Computed values

magnesium metasilicate ilmenite, Co on the Mg site, substitution level 1/8 / PBEsol+U / net spin moment of the cell: 3 μB / largest spin moment on one atom: 2.503 μB
La₃O₃S (space group R-3), neutral interstitial Cu, supercell size: 28 atoms / OFR2 (remark: doubtful) / net spin moment of the cell: 0.125 μB / largest spin moment on one atom: 0.008 μB
Cd₆HgSeTe₆ (space group R3m), Sb on the Te site (site 4 of 6), substitution level 1/18 / r²SCAN+D4 (remark: doubtful) / net spin moment of the cell: 0.447 μB / largest spin moment on one atom: 0.074 μB
AsF₆H₂LiO (space group Imma), Mn on the Li site, substitution level 1/4 / DFT (r2SCAN) / net spin moment of the cell: 4 μB / largest spin moment on one atom: 4.313 μB
tetragonal strontium molybdate, Sn on the Mo site, substitution level 1/4 / HLE17 / net spin moment of the cell: 1.998 μB / largest spin moment on one atom: 0.758 μB
ordered YSc₀.₅Al₀.₅N₂ (space group I-4), Ge on the Al site, substitution level 1/4 / DFT (r2SCAN) (remark: doubtful: the moment doesn't fit the electron count, so bands are partly filled on this k-mesh) / net spin moment of the cell: 0.671 μB / largest spin moment on one atom: 0.030 μB
BiO₅PPb (space group P-1), Ge on the P site, substitution level 1/6 / DFT (LDA) / net spin moment of the cell: 1 μB / largest spin moment on one atom: 0.222 μB
TaFePt14 (space group P4/mmm), neutral Pt vacancy (site 3 of 5), 32-atom cell / HISS (remark: doubtful) / net spin moment of the cell: 17.3 μB
indium(III) arsenide (InAs), Re on the In site, doped with 3.7% rhenium / DFT (r2SCAN) (remark: doubtful) / net spin moment of the cell: 0.250 μB / largest spin moment on one atom: 0.139 μB
FeSO4 (space group Pnma), Ga substituting for Fe, 1 in 8 / DFT-PBEsol / net spin moment of the cell: 27 μB / largest spin moment on one atom: 3.388 μB
Cs₂P₂Pt (space group C2/c), C on the P site, substitution level 1/12 / DFT (r2SCAN) / net spin moment of the cell: 0.999 μB / largest spin moment on one atom: 0.168 μB
HgSe₂Te, As on the Se site in a sheet, substitution level 1/24 / HLE17 / net spin moment of the cell: 1 μB / largest spin moment on one atom: 0.117 μB